Boltzmann equation in PBEsol predicts that Zr3RhO (Cmcm) (temperature: 300) (remark: without scattering by electrons; metallic, and in good metals electrons carry most of the heat; the lattice part leaves out scattering by electrons, so may be too high) has a mean lattice thermal conductivity at 300 K by the Boltzmann equation in PBEsol of 5.13 W/(m K), a lattice thermal conductivity in its worst direction at 300 K by the Boltzmann equation in PBEsol of 4.21 W/(m K) and a ratio of the best direction's lattice thermal conductivity to the worst's at 300 K by the Boltzmann equation in PBEsol of 1.39.